formula, symmetry, system, theory, substitutional energy [eV]
barium lanthanum silver sulfide BaLaAgS3, Cmcm, "Bi-for-S substitution (Bi_S) (5-fold site), 1 out of 18", SevenNet-l3i5 (machine-learned potential), 2.86